{"compound": "chlorine diffusion in the Mo lattice", "method": "RPBE", "remark": "the same calculation in r2SCAN missed its lab check", "migration barrier of the Cl interstitial or interstitialcy [eV]": 0.08}